Calculated properties

[DFT-PBEsol] α-cristobalite SiO2(101) with 4.9 single silanols per nm², band of the O-H stretch of weakly hydrogen-bonded OH bonded to Si (one mode per cell) at the reacting site after the step O-HfCl3* + MeNH2 → O-HfCl2(NHMe)* + HCl (earlier: HfCl4 binds at O-H and loses Cl as HCl), 1.6 nm² cell (remark: such values missed their lab check in r2SCAN+rVV10; another conformer than in r2SCAN+rVV10; the product may have lower forms): harmonic wavenumber = 3698 cm-1